With hybrid DFT (HSE06), we obtain for a H-on-As substitution in AlAs (aluminum arsenide) (charge-neutral defect, H relaxed from the lattice site to an interstitial-like position next to a vacancy) a distance r(H–Al) to the 2 nearest Al atoms adjacent to H or to its site before relaxation of 1.84 angstrom, a H–Al bond-stretching force constant k (2 closest Al among the neighbours of H and of its original site) of 1.1 eV/Å², a d(H–Al) for the 3rd–4th closest Al atoms among the neighbours of H and of its original site of 3.24 angstrom, a k_stretch(H–Al) for the 3rd–4th closest Al to H among those adjacent to it or to its initial site of 0.1 eV/Å², a distance r(H–As) to the 4 nearest As atoms adjacent to H or to its site before relaxation of 3.24 angstrom and a H–As bond-stretching force constant k (4 closest As among the neighbours of H and of its original site) of 0.8 eV/Å².
With DFT-PBEsol, we obtain for a H-on-N substitution in AlN (aluminum nitride) (off-site H (H_i-vacancy-like), q = -1, total spin moment 1 μB) (remark: from a small supercell, whose images affect the defect strongly) a distance r(H–Al) to the nearest Al (counting atoms neighbouring H or its initial position) of 1.73 angstrom, a longitudinal spring constant between hydrogen and its nearest aluminum atom among the neighbors of its relaxed and initial positions of 4.2 eV/Å², a d(H–Al) for the 2nd–3rd closest Al neighboring H or its starting site of 1.96 angstrom, a k_stretch(H–Al) for the 2nd–3rd nearest Al neighbouring H or its starting site of 0.2 eV/Å², a distance r(H–N) to the 2 nearest N atoms adjacent to H or to its site before relaxation of 2.31 angstrom and a H–N bond-stretching force constant k (2 closest N among the neighbours of H and of its original site) of 2.6 eV/Å².